Computed values

Task: estimate the harmonic transition-state theory on r2SCAN+rVV10//rev-vdW-DF2 result for CH3CHCH2* → CH3CHCH* + H* on Si-terminated CoSi2(111) with 16.1 Si/nm² preadsorbed (slab cell with a surface area of 1.12 nm²) (remark: the same calculation in rev-vdW-DF2 missed its lab check on clean surfaces' barriers; the barrier may be too high, as the path starts above the reactants' lowest state).
Answer: log10 of the forward rate constant in s⁻¹ (200 °C) -3.0, log10 of the forward rate constant in s⁻¹ (300 °C) 0.0, log10 of the forward rate constant in s⁻¹ (400 °C) 2.2, log10 of the backward rate constant in s⁻¹ (300 °C, per site at unit coverages) 0.4 and log10 of the reaction probability per collision from the gas (300 °C) -5.5

Q: What does rev-vdW-DF2 give for an ordered monolayer of the carboxylic acid C19H38O2 (R-COOH → RCOO* + H*, R = octadecyl, H* on a surface anion) on unmodified RuO2 (110) surface (2-molecule cell, 5.1 molecules/nm²) (remark: r2SCAN+rVV10's magnetism here may be an artefact; not every molecule is bonded to the surface; protons moved, so the layer isn't quite the equation's product; without spin, though the layer may be magnetic)?
A: The number of gauche bonds in the tails is 0 per cell, the mean number of bonds to the surface is 1 per molecule and the mean bond length from the molecule's O to the surface's Ru is 2.08 Å.

Q: What does r²SCAN give for an In atom (bonded to 5 O and 1 H; to 6 O without the defect; 2.04 Å from the defect) at an O vacancy holding one H (charge -1; as H on metal; the missing O was bonded to 3 In and 1 Zn; nearest metals In at 1.8 Å, In at 2.2 Å, Zn at 2.2 Å, In at 2.3 Å and Zn at 3.7 Å) in amorphous In-Ga-Zn oxide (In:Ga:Zn = 2:1:2) (remark: such values missed their lab check, which had only other elements; a learned potential made the glass; it may ionize in a larger cell; metals trap two of the electrons, and in HSE06 such forms are almost never as stable as charge +1)?
A: The quadrupole coupling C_Q of ¹¹⁵In is 103 MHz and the field-gradient asymmetry η is 0.60.

Task: estimate the HSE06 + one-dimensional multiphonon theory result for Pd on Al's site in wurtzite AlN in P63mc (net spin 1 μB at charge +2 and 2 μB at charge +1) (remark: other routes probably dominate; such values missed their lab check badly, and real capture can be far faster).
Answer: direct multiphonon capture cross-section at 300 K (hole capture at charge +1) 6.1e-21 cm², direct multiphonon capture cross-section at 150 K (hole capture at charge +1) 7.2e-22 cm², direct multiphonon capture cross-section at 450 K (hole capture at charge +1) 1.7e-20 cm², direct multiphonon capture coefficient at 300 K (hole capture at charge +1) 5.7e-14 cm³/s and activation energy of the capture cross-section near 300 K (hole capture at charge +1) 0.07 eV

Q: What does optB88-vdW//rev-vdW-DF2 give for the decomposition of surface-bound HCOOH to surface-bound CHOH and O on Mo(321) with 3.0 coadsorbed (CH3)3CN per nm² (slab cell with a surface area of 1.67 nm²) (remark: the same calculation in rev-vdW-DF2 missed its lab check on clean surfaces' barriers; the layer rearranges into a lower form than its reference; the layer has a lower arrangement that the search missed; counts from the reactant's rearranged layer; the search may have missed a lower arrangement of the layer)?
A: The activation barrier from the adsorbed reactant is 0.39 eV and the reverse activation barrier from the separately adsorbed products is 1.47 eV.

Q: What does PBEsol on HSE06 geometries give for a complex of a Ga-site vacancy and a substitutional B impurity at the Ga site in zinc-blende GaAs (charge -1, spin 1, about Cs symmetry, nucleus: As with 4 Ga at 2.45 to 2.48 Å, 7.9 Å from the atom with the most spin, mean of 2 alike) (remark: the isotropic part lacks core polarization; in a test radical the isotropic part was over 25% off the all-electron value)?
A: The isotropic ⁷⁵As hyperfine coupling a is 7.68 MHz and the axial ⁷⁵As hyperfine coupling b (A∥ = a + 2b) is 7.71 MHz.

Q: What does r²SCAN give for a complex of a substitutional In impurity at the Hf site and a substitutional C impurity at the O site in monoclinic HfO2 (charge state +3, at the O site coordinated by 3 Hf at 2.04–2.14 Å) (remark: such values missed their lab check)?
A: The initial-state O 1s binding-energy shift from the perfect crystal (one atom 2.9 Å from the defect's centre) is 0.21 eV, the initial-state O 1s binding-energy shift from the perfect crystal (one atom 3.2 Å from the defect's centre) is 0.64 eV, the initial-state O 1s binding-energy shift from the perfect crystal (one atom 3.4 Å from the defect's centre) is 0.79 eV, the initial-state O 1s binding-energy shift from the perfect crystal (one atom 3.5 Å from the defect's centre) is 1.17 eV, the initial-state O 1s binding-energy shift from the perfect crystal (one atom 3.7 Å from the defect's centre) is 0.53 eV and the initial-state O 1s binding-energy shift from the perfect crystal (one atom 5.4 Å from the defect's centre) is 0.95 eV.

Task: estimate the HSE06 on r2SCAN geometries result for an O atom (bonded to 2 In and 2 Zn; 3.42 Å from the defect) at interstitial H (charge -1; as a hydroxyl; nearest metals Zn at 2.5 Å, In at 2.7 Å, Zn at 2.7 Å, Zn at 2.8 Å and In at 3.1 Å) in amorphous phase of In-Ga-Zn-O with 2:1:3 cation stoichiometry (remark: such values missed their lab check; a learned potential made the glass; metals trap two of the electrons, and in HSE06 such forms are almost never as stable as charge +1; includes a lasting rearrangement of the glass).
Answer: quadrupole coupling C_Q of ¹⁷O -3.75 MHz

Task: estimate the r2SCAN+rVV10 result for the band of the Si-H stretch of SiH2 bonded to C and Si (2 modes per cell) at the reacting site after the step SiH3CH3(g) → SiH2CH3* + H* (at the two atoms of one dimer (bare Si and bare Si)) on clean Si0.25Ge0.75(001)-2×1 slab (2.5 nm² per periodic cell) (remark: the product may have lower forms).
Answer: harmonic wavenumber of the band's lowest mode 2167 cm-1, harmonic wavenumber of the band's highest mode 2193 cm-1, harmonic wavenumber (as seen by a field normal to the surface) 2193 cm-1 and harmonic wavenumber (as seen by a field parallel to the surface) 2174 cm-1

Task: estimate the HSE06 on r2SCAN geometries result for an O atom (bonded to 1 In, 1 Ga and 1 Zn; 2.95 Å from the defect) at an O vacancy holding two H (charge +2; as one H on metal and a hydroxyl; the missing O was bonded to 4 Zn; nearest metals Zn at 1.9 Å, Zn at 1.9 Å, Zn at 2.0 Å, Zn at 2.0 Å and Ga at 3.6 Å) in amorphous phase of In-Ga-Zn-O with 5:1:6 cation stoichiometry (remark: such values missed their lab check; a learned potential made the glass).
Answer: quadrupole coupling C_Q of ¹⁷O 4.89 MHz

Q: What does r²SCAN give for an O atom (bonded to 1 In, 1 Ga and 1 Zn; 2.74 Å from the defect) at an O vacancy holding one H (charge +1; as H on metal; the missing O was bonded to 1 In, 1 Ga and 1 Zn; nearest metals Ga at 1.9 Å, In at 2.1 Å, Zn at 2.2 Å, Ga at 3.5 Å and Zn at 3.6 Å) in amorphous phase of In-Ga-Zn-O with 1:4:1 cation stoichiometry (remark: not checked against measurements; a learned potential made the glass; without the cell's charged background, about 0.2 eV higher per unit of positive charge; with the core hole its sign may differ)?
A: The initial-state O 1s binding-energy shift (relative to its element's mean in the defect-free film) is -0.02 eV and the initial-state O 1s binding-energy shift (relative to the same atom without the defect) is 0.20 eV.

Task: estimate the ωB97M-V//ωB97X-D3(BJ) result for the pre-reactive complex for the silylation reaction RuF5 + Si2Cl6 → Ru(SiCl3)F4 + SiCl3F in the gas phase (quartet electronic state) (remark: not checked against measurements).
Answer: enthalpy at 298 K relative to the separated reactants -77.6 kJ/mol

Task: estimate the RPBE//r2SCAN+rVV10 result for the etch step COF2(g) → COF (on 1 S) + F (on 1 Zn) (COF2 breaking its C-F bond) on clean zb ZnS(110) slab (1.22 nm² slab cell) (remark: not checked against measurements; a lower path may exist).
Answer: activation barrier (from the adsorbed state) 1.12 eV, transition-state energy (relative to the separated reactants) 1.21 eV, reverse barrier 0.59 eV and overall barrier (largest rise from any state to a later one) 1.21 eV

Task: estimate the RPBE on rescaled r2SCAN geometries result for an interstitial Br atom in cubic TaC in Fm-3m (most stable site: Br substituting for C with the C atom pushed out, Br with 6 C and 6 Ta neighbours, C atoms relaxed off their lattice sites, HBr as Br source, H2 released) (remark: not checked against measurements; the small cell strains the interstitial, raising its energy).
Answer: solution energy (without zero-point energy) 11.13 eV and solution energy (with zero-point energy from r2SCAN) 11.15 eV

Task: estimate the r2SCAN+rVV10 result for a near-interface Mo vacancy in the amorphous HfO2/monolayer MoS2 stack (3.0 Å into the monolayer MoS2 from interface 1, at a site bonded to 6 S, Fermi level at the VBM of monolayer MoS2, against bcc Mo) (remark: one site in one model; the carrier is trapped on other atoms nearby; not converged with the cell's size; not checked against measurements).
Answer: formation energy (charge -2) 9.40 eV and formation energy (charge -3) 11.23 eV

Q: What does r2SCAN+rVV10 give for the removal of one surface atom as SiCl4(g) on Si(111)(2×2) + 10.4 Cl/nm², adsorbed on the bare adatom–rest-atom surface (1.53 nm² slab cell) (remark: not checked against measurements; a rebuilt layer, which a real surface needn't reach; an upper bound)?
A: The removal energy (at the easiest site found, with any ligands taken from the surface) is 1.40 eV.

Q: What does r²SCAN give for an O atom (bonded to 3 In; to 3 In and 1 Ga without the defect; 2.26 Å from the defect) at an O vacancy with one H 3.2 Å away (charge -1; as H on metal; the missing O was bonded to 3 In and 1 Ga; the metals nearest to the vacant site are Ga at 1.7 Å, In at 1.8 Å, In at 2.5 Å, Ga at 3.6 Å and Ga at 3.7 Å) in amorphous indium gallium oxide with an atomic In:Ga ratio of 1:1 (remark: not checked against measurements; a learned potential made the glass; metals trap two of the electrons, and in HSE06 such forms are almost never as stable as charge +1; without the cell's charged background, about 0.2 eV higher per unit of positive charge; with the core hole its sign may differ)?
A: The initial-state O 1s binding-energy shift (relative to its element's mean in the defect-free film) is -0.58 eV and the initial-state O 1s binding-energy shift (relative to the same atom without the defect) is -0.15 eV.

Task: estimate the DD-r2SCAN result for a substitutional Pt impurity at the Ge site in rutile GeO2 (most favourable atomic arrangement for each defect charge) (remark: not checked against measurements).
Answer: transition level above valence band (+1/0) 0.94 eV, pressure coefficient of the transition level's height above the valence band (+1/0) 3 meV/GPa and pressure coefficient of the transition level's depth below the conduction band (+1/0) 49 meV/GPa

Q: What does r2SCAN+rVV10 give for SiMeCl3 adsorbed on bare monoclinic ZrO2(-111) (coverage 0.75 per nm², reacted: split into SiCH3Cl2 (on O and Zr) and Cl (on Zr), 1 Si-Cl bond opened) (remark: not checked against measurements; other products may be lower)?
A: The reactive adsorption energy from the gas (negative if exothermic) is -2.95 eV.

Q: What does RPBE on r2SCAN geometries give for Bi solute in hexagonal Zr in P63/mmc (remark: the same calculation in r2SCAN missed its lab check on differences between solutes)?
A: The equilibrium activation energy of diffusion by vacancies, from its most stable site is 2.49 eV.

Task: estimate the rev-vdW-DF2 result for the reaction Rh(C2H4)2(acac)* → Rh(C2H4)(acac)* + C2H4* on Rh(111) precovered with 10.2 O per nm² (1.57 nm² cell, acac: acetylacetonate) (remark: this method missed its lab check on clean surfaces' barriers; includes a transfer of charge that depends on the cell, and is probably overstated).
Answer: activation barrier from the adsorbed reactant 1.06 eV

Q: What does r2SCAN ΔSCF on r2SCAN+rVV10 geometries give for an N atom (in NH2; bonded to 2 H, and to Ti of the surface) of the adsorbed product of the step NH3 → NH2* + H* (NH3 dissociates at a bond to H) on clean TiN(100) slab (surface concentration Γ = 0.86 nm⁻²) (remark: not checked against measurements; the program warned about the relaxation's electronic state; the product may have lower forms)?
A: The core-level N 1s binding-energy shift (relative to N bonded to 3 H in gaseous NH3, after adding the adsorbate-free surface's work function) is -5.43 eV, the initial-state part of the N 1s shift (relative to N bonded to 3 H in gaseous NH3, after adding the adsorbate-free surface's work function) is -1.32 eV and the final-state (screening) part of the N 1s shift (relative to N bonded to 3 H in gaseous NH3, after adding the adsorbate-free surface's work function) is -4.11 eV.

Q: What does r2SCAN+rVV10 give for a C atom (in C4H12InN2; bonded to 3 H and N; C-N 1.46 Å; one of 2 alike) of the adsorbed product of the step O-H* + In(NMe2)3 → O-In(NMe2)2* + HNMe2 on hydroxyl-covered wurtzite-type ZnO(0001) bearing 5.6 bridge-bonded OH groups per square nanometer (surface concentration Γ = 0.92 nm⁻²) (remark: the slab has an unscreened polarization field; the product may have lower forms)?
A: The shortest bond length C-H is 1.09 Å, the longest bond length C-H is 1.10 Å and the height above the adsorbate-free surface's top heavy atom is 1.4 Å.

Q: What does harmonic transition-state theory on optB88-vdW//rev-vdW-DF2 give for hydrogen loss from adsorbed CHOH (CHOH* → HCO* + H*) on the Mo/Si-terminated (110) slab of tetragonal MoSi2 (remark: the same calculation in rev-vdW-DF2 missed its lab check on barriers)?
A: The log10 of the forward rate constant in s⁻¹ (200 °C) is 9.7, the log10 of the forward rate constant in s⁻¹ (300 °C) is 10.2, the log10 of the forward rate constant in s⁻¹ (400 °C) is 10.7 and the log10 of the backward rate constant in s⁻¹ (300 °C, per site at unit coverages) is 0.0.

Task: estimate the binary-encounter-Bethe (BEB) theory on G0W0 levels//ωB97X-D3(BJ) result for gaseous SiH3(dmp) (name: (3-dimethylaminopropyl)silane) (remark: not checked against measurements).
Answer: total electron-impact ionization cross section at 10 eV 0.193 Å², total electron-impact ionization cross section at 12 eV 0.764 Å², total electron-impact ionization cross section at 15 eV 3.09 Å², total electron-impact ionization cross section at 20 eV 8.11 Å², total electron-impact ionization cross section at 30 eV 15.3 Å² and total electron-impact ionization cross section at 50 eV 20.9 Å²

Q: What does RPBE on r2SCAN geometries give for a substitutional In impurity at the N site in tetragonal Ta4N5 in I4/m (lowest-energy inequivalent site, rich limits bounded by the elemental phases or spontaneous vacancy formation, competing compounds not considered) (remark: not checked against measurements)?
A: The solution energy (Ta-rich, In from bulk In) is 4.22 eV and the solution energy (N-rich, In from bulk In) is 5.64 eV.

Task: estimate the GGA-PBEsol result for the band of the rock of CH2 bonded to two C (mixed with the rock of CH3 bonded to C; one mode per cell) at the reacting site before the step O-Ru(EtCp)* + N2H4 → O-Ru(NHNH2)* + EtCpH (earlier: Ru(EtCp)(dmpd) binds at O-H and loses dmpd as Hdmpd; dmpd = 2,4-dimethylpentadienyl) on α-cristobalite SiO2(101) surface with 4.9 single silanol groups per nm² (1.6 nm² per periodic cell) (remark: not checked against measurements; another conformer than in r2SCAN+rVV10; rough, from few k-points).
Answer: infrared intensity (per cell, summed over both in-plane directions) 8.8 km/mol

Q: What does GGA-PBEsol give for orthorhombic Si2N2O in Cmc21 (sinoite structure, axes c < b < a, uniaxial tension along [100], other stresses relaxed) (remark: the same calculation in r2SCAN missed its lab check; in r2SCAN an instability sets in before the peak; the crystal gives way abruptly)?
A: The ideal tensile strength (first peak of the true stress) is 67.9 GPa.

Q: What does r2SCAN+rVV10 give for the reaction O-H* + Ti(NMe2)4 → O-Ti(NMe2)3* + HNMe2 (first ligand exchange) on hydroxylated rutile SnO2(110), with 4.7 terminal OH and 4.7 bridging OH per nm² (1.29 nm² cell) (remark: sensitive to the slab's thickness)?
A: The length of the new Ti-O bond in the product is 1.93 Å.

Task: estimate the GGA-PBEsol result for randomly distributed substitutional Si on Al sites in cubic NiAl in Pm-3m (defect-to-lattice-site ratio 11.8:100, corresponding to 24% of the aluminum positions).
Answer: density of states at the Fermi level 0.33 states/(eV atom)

Q: What does r²SCAN give for an O vacancy with added H and F near the interface of SiO2 on the polar faces of 4H-SiC (0.9 Å into a-SiO2 from interface 1, SiO2/4H-SiC(0001) (Si face)) (remark: one site in one model; its depth differs with its charge; the same calculation in HSE06 missed its lab check)?
A: The transition level above valence band of 4H-SiC (+2/0) is 0.79 eV.

Task: estimate the PBEsol ΔSCF on r2SCAN geometries result for a complex of a substitutional Ca impurity at the Al site and a substitutional C impurity at the Al site in sapphire (Al2O3) (charge -2, atom: Ca with 6 O at 2.07 to 2.36 Å and 1 C at 2.79 Å, part of the defect) (remark: such values missed their lab check, which had only other elements).
Answer: core-level Ca 2p binding-energy shift (relative to Ca on Al's site at charge -1) 0.18 eV